Simulation summary

one Mn atom on free-standing monolayer h-BN with a divacancy | rev-vdW-DF2 on r2SCAN+rVV10 geometries (remark: not checked against measurements; leaving the opening costs more) | barrier to pass through the sheet from where it lands 0.08 eV
substitutional W on one Al site 5.3 Å below the Al-terminated Al3Ta(110) surface | RPBE on rescaled rev-vdW-DF2 geometries (remark: the same calculation in rev-vdW-DF2 missed its lab check on pure metals) | substitution energy (W taken from solid W, Al returned to solid Al) 1.74 eV
reaction MoCl5(g) → Mo(s) + 5/2 Cl2(g) | ωB97M-V with measured sublimation enthalpies (remark: this method missed its lab check) | reaction enthalpy at 298 K 3.72 eV
amorphous oxide with a metal composition of In:Ga:Zn = 3:1:2, O atom (bonded to 2 In and 2 Zn; 3.94 Å from the defect) at interstitial H (charge -1; as H on metal; nearest metals Ga at 1.6 Å, Zn at 2.1 Å, In at 3.1 Å, Zn at 3.2 Å and In at 3.3 Å) | DFT (r2SCAN) (remark: not checked against measurements; a learned potential made the glass; usually not the lowest form at this charge; includes a lasting rearrangement of the glass; without the cell's charged background, about 0.2 eV higher per unit of positive charge; with the core hole its sign may differ) | initial-state O 1s binding-energy shift (relative to its element's mean in the defect-free film) -0.25 eV | initial-state O 1s binding-energy shift (relative to the same atom without the defect) -0.11 eV
amorphous In2O3, In atom (neighbours O at 2.11, 2.13, 2.14, 2.14 and 2.25 Å; nearest metal In at 3.18 Å; 2.17 Å from the defect) at an O vacancy (charge +1; the missing O was bonded to 4 In; nearest metals In at 1.9 Å, In at 2.2 Å, In at 2.2 Å, In at 2.7 Å and In at 4.0 Å) | HSE06 on r2SCAN geometries (remark: not checked against measurements; a learned potential made the glass; it may ionize in a larger cell; this method's Ga and In couplings were 30 to 70% too small in two measured radicals; the isotropic part lacks core polarization; this form is never the stable one in HSE06) | isotropic ¹¹⁵In hyperfine coupling 191 MHz | principal ¹¹⁵In hyperfine value (smallest in size) 180 MHz | principal ¹¹⁵In hyperfine value (middle in size) 182 MHz | principal ¹¹⁵In hyperfine value (largest in size) 210 MHz
α-cristobalite SiO2(101) with 4.9 single silanols per nm², reaction O-GaMe2* + H → O-GaMe(CH2)* + H2 (hydrogen abstraction by a radical; following O-H* + GaMe3 → O-GaMe2* + CH4; the grafted Ga is bonded to one O and one OH of the surface), 1.63 nm² cell | rev-vdW-DF2//r2SCAN+rVV10 (remark: not checked against measurements; no other adsorption site was searched) | adsorption energy before reaction (negative if bound) -0.02 eV
H_i in the interfacial region of SiO2 on Si(111), 2.0 Å deep in the amorphous SiO2 measured from interface #2, number of bonds: 1 to O for charge +1 e, 1 to H for charge -1 e | hybrid DFT (HSE06) (remark: one site in one model) | net spin moment (charge state +1) 0.00 μB | length of the H atom's shortest bond, to O (charge state +1) 0.988 Å | intrinsic atomic orbital (IAO) charge of the H atom (charge state +1) 0.42 e
a 3-layer stack of WSe2 in AbA BcB CbC stacking, sites lettered from the bottom, anions in capitals | DFT-LDA (remark: not checked against measurements; the LDA lacks long-range dispersion) | interlayer binding energy (per interface) 12.99 meV/Å²
wurtzite Al0.67Sc0.33N with Ti on 4.17% of the cation sites and C on 4.17% of the anion sites, stress-free, one quasi-random Al30Sc16Ti2C2N46 cell, lowest unconstrained path found for polarization reversal in 48 formula units | r2SCAN+rVV10 | volume per cation site (at the transition state) 22.04 Å³ | c/a ratio (at the transition state) 1.255 | computed band gap (at the transition state) 1.45 eV
bare InAs(110), etch step HBr(g) → Br (on 1 In) + H (on 1 As) (HBr splitting its H-Br bond, starting over In and As), 1.57 nm² cell | transition-state theory on RPBE//r2SCAN+rVV10 (remark: not checked against measurements) | log10 of the rate of crossing the barrier in s⁻¹ (from the gas at 1 Torr, per free site, 25 °C) -1.3 | log10 of the rate of crossing the barrier in s⁻¹ (from the gas at 1 Torr, per free site, 250 °C) 0.4 | log10 of the rate of crossing the barrier in s⁻¹ (from the gas at 1 Torr, per free site, 600 °C) 1.4
intralayer Mo interstitial in free-standing monolayer 2H-MoS2 | hybrid DFT (HSE06) | most stable charge with Fermi level in mid gap 0.00 e | highest stable charge 1 e | lowest stable charge 0.00 e
β-gallia (C2/m, monoclinic), O-site C adjacent to H in an interstitial position, lowest formation energy configuration for each q | hybrid DFT (HSE06) (remark: not checked against measurements) | relaxation volume (charge -1, Fermi level at the valence band top) 8.4 Å³ | relaxation volume (charge -1, Fermi level at the conduction band bottom) 1.0 Å³ | slope of the formation energy with tensile biaxial strain in the (001) plane (charge -1, Fermi level at the valence band top) -116 meV/% | slope of the formation energy with tensile strain under uniaxial stress along [100] (charge -1, Fermi level at the valence band top) -39 meV/%
electron-attachment-induced cleavage of vapor-phase CrO2F into neutral CrOF and the atomic oxygen anion | B2GP-PLYP-D3(BJ)//ωB97X-D3(BJ) (remark: not checked against measurements; spin-contaminated) | thermochemical threshold energy at 0 K 2.28 eV
surface reaction AlHF2_ads → AlF2_ads + H_ads on RhAl(110), Al/Rh termination | harmonic transition-state theory on rev-vdW-DF2 (remark: this method missed its lab check on barriers) | log10 of the forward rate constant in s⁻¹ (200 °C) 13.0 | log10 of the forward rate constant in s⁻¹ (300 °C) 13.1 | log10 of the forward rate constant in s⁻¹ (400 °C) 13.1 | log10 of the backward rate constant in s⁻¹ (300 °C, per site at unit coverages) 12.7 | log10 of the reaction probability per collision from the gas (300 °C) 0.0
zinc-blende Si0.5Ge0.5, Si-site Hg, ordered alloy, total magnetic moment 3 μB for q = +1 and 2 μB for q = 0 | hybrid DFT (HSE06) (remark: the spin is unsure) | transition level above valence band (+1/0) 0.07 eV | transition level below conduction band (+1/0) 1.02 eV
CHCOH* on Ru(0001) | optB88-vdW//rev-vdW-DF2 (remark: the same calculation in rev-vdW-DF2 missed its lab check) | adsorption energy (negative if bound) -3.48 eV | formation energy (against CH4(g), H2O(g) and H2(g)) 1.95 eV
Al-terminated θ-CuAl2(110)/O/Al2-terminated θ-CuAl2(110) junction with 27.8 O atoms/nm², bottom layer named first, in-plane close-packed directions parallel | LAK + Landauer transport (remark: the same calculation in r2SCAN missed its lab check on sharp joins of pure metals; an idealized interface; may not be converged; tunneling, so only an order of magnitude; a lower structure may exist) | specific resistance 434 fΩ m² | mean electron reflection probability 99.7 % | Landauer conductance per area 0.002299 ×10¹⁵ S/m²
the gas-phase dissociative electron attachment e⁻ + RuF3(OH) → RuF3 + OH⁻ | PBE0-D3(BJ)//ωB97X-D3(BJ) (remark: not checked against measurements; a ground state's spin is unsure) | thermochemical threshold energy at 0 K 1.15 eV
reaction Rh(CH3C(O)CHC(CH2)O)(cod)* → Rh(cod)* + CH3C(O)CHC(CH2)O* on Rh(211), cod: 1,5-cyclooctadiene | harmonic transition-state theory on r2SCAN+rVV10//rev-vdW-DF2 (remark: the same calculation in rev-vdW-DF2 missed its lab check on barriers; the slab's lower magnetic state isn't used) | log10 of the forward rate constant in s⁻¹ (200 °C) 4.2 | log10 of the forward rate constant in s⁻¹ (300 °C) 5.7 | log10 of the forward rate constant in s⁻¹ (400 °C) 6.8 | log10 of the backward rate constant in s⁻¹ (300 °C, per site at unit coverages) 1.6
pristine (100) facet of Cu, ordered monolayer of the phosphonic acid C8H19O3P (R-PO(OH)2 → RPO3H* + ½ H2, R = octyl) | optB88-vdW on rev-vdW-DF2 geometries (remark: not checked against measurements; a small difference, which magnifies errors; at one density or more, a proton has passed between the heads, so the equation gives their average form) | reaction energy per added molecule (on going from 4.51 to 5.26 per nm², negative if favourable) -2.4 eV
aluminium (Fm-3m, cubic), cleavage along a (111) plane doped with Pd at Al sites, Γ_Pd = 3.63 nm⁻² (1 per 4 primitive 2D cells), cell charge q = 0, cleaved between atomic planes spaced by 2.30 Å | RPBE on rescaled r2SCAN geometries (remark: the same calculation in r2SCAN missed its lab check) | change in the relaxed work of separation per Pd atom (its segregation energy from the crystal to the new surface, negative if it embrittles) -0.08 eV | relative change in the relaxed work of separation (from the pure crystal's) -3.0 %
substitutional tin (Sn_Ga) with additional hydrogen near the a-HfO2/a-InGaZnO4 heterointerface, distance from interface 1 into the amorphous InGaZnO4: 2.9 Å | DFT (r2SCAN) (remark: one site in one model; not checked against measurements) | passivation reaction energy (negative if exothermic) exchanging atoms with H2 molecules (Fermi level at mid-gap of amorphous InGaZnO4) -1.54 eV
Si(100)-(2×1), with one H on each dimer atom, etch step Cl2(g) → Cl (on its neighbour Si) + Cl (on the site's own Si), with the surface's Si-Si (the named bond) parted (the first reaction of Cl2 near the Si-Si dimer bond of (*Si)2(*SiH)SiH), 1.18 nm² cell | RPBE//r2SCAN+rVV10 (remark: not checked against measurements) | adsorption energy before reaction (negative if bound) 0.15 eV | reaction energy (from the separated reactants to the product) -2.60 eV
α-AlF3(01-12) with one added AlF3 unit, reaction Al* + F* + CH3SH(g) → Al(SCH3)* + HF(g) at the added Al atom (originally bonded to 5 F), 1.92 nm² cell | RPBE//r2SCAN+rVV10 (remark: not checked against measurements) | reaction energy of the ligand's uptake 0.84 eV
clean RuAl(110) slab, F atom (bonded to Mo, and to Al of the surface; F-Mo 2.26 Å, F-surface Al 1.81 Å; one of 2 alike) of intact adsorbed MoF6, coverage = 1.00/nm2 | r2SCAN ΔSCF on r2SCAN+rVV10 geometries (remark: its lab check passed, but had no case like this; partly dissociated, with a bond stretched by over 18%; at best metastable, as a reacted form is lower) | core-level F 1s binding energy (from the Fermi level, calibrated to one measured line) 684.23 eV
4H-carborundum, Si-site Ru, at the 2b Wyckoff position with 4 C nearest neighbours, average distance 1.89 Å | DD-RSH-CAM (remark: less sure for a partly filled d or f shell) | transition level above valence band (+1/0) 0.81 eV | transition level below conduction band (+1/0) 2.52 eV | transition level above valence band (0/-1) 2.83 eV | transition level below conduction band (0/-1) 0.50 eV
lanthanum- and fluorine-doped tetragonal Hf0.5Zr0.5O2 (space group P42/nmc) with La on 6.25% of the cation sites and F on 3.12% of the anion sites, relaxed lattice parameters and positions (zero stress), one Hf15Zr15La2O62F2 SQS, no configurational averaging | r2SCAN+rVV10 | effective coordination number of O 3.3 | mean bond length of O 2.154 Å | effective coordination number of F 2.6 | mean bond length of F 2.218 Å
Al(N(CH3)2)Cl* → Al(N(CH3)2)* + Cl* on the Al/Ni-terminated NiAl(110) surface | optB88-vdW//rev-vdW-DF2 (remark: this method puts whole depositions too far uphill) | reaction energy (each species adsorbed separately) 1.04 eV
polar Pca2₁ orthorhombic Hf0.5Zr0.5O2, single-domain (111) epitaxial film at +1% in-plane biaxial strain, single Hf16Zr16O64 SQS, 1 ∥ long axis, 3 ∥ polarization defined relative to the fluorite phase | DFT-LDA (remark: not checked against measurements) | piezoelectric constant e33 -1.49 C/m² | piezoelectric constant e31 -1.45 C/m² | piezoelectric constant e32 -1.53 C/m² | piezoelectric constant e15 -0.22 C/m² | piezoelectric constant e24 0.75 C/m²
SiH3(NiPr2) on bare θ-phase TaN(0001) terminating in Ta, coverage 1.12 per nm², reacted: split into SiC6H16N (on Ta) and H (on Ta), 1 Si-H bond opened | rev-vdW-DF2 (remark: the same calculation in r2SCAN+rVV10 missed its lab check; the surface is metastable, as it has a lower form; other products may be lower) | reactive adsorption energy from the gas (negative if exothermic) -4.45 eV
amorphous oxide with a metal composition of In:Ga:Zn = 4:1:1, O atom (bonded to 2 In, 1 Ga and 1 Zn; 2.87 Å from the defect) at an O vacancy (charge 0; the missing O was bonded to 1 In and 2 Ga; nearest metals Ga at 1.4 Å, In at 1.9 Å, Ga at 2.0 Å, In at 3.5 Å and In at 3.6 Å) | DFT (r2SCAN) (remark: such values missed their lab check; a learned potential made the glass; the sign means little, as η is near 1) | quadrupole coupling C_Q of ¹⁷O -3.01 MHz | field-gradient asymmetry η 0.98
the fcc Cu(111) / D513 Pd2Al3(11-20) junction, listed from the bottom up, matched at 20:3 surface cells, strained by up to 1.1%, each crystal's close-packed rows turned from the last one's by 13° | PBEsol + Landauer transport (remark: the same calculation in r2SCAN missed its lab check on sharp joins of pure metals; an idealized interface) | specific resistance 0.663 fΩ m² | mean electron reflection probability (incident from the lower Cu) 54.9 % | mean electron reflection probability (incident from the upper Pd2Al3) 11.2 % | Landauer conductance per area 0.4989 ×10¹⁵ S/m²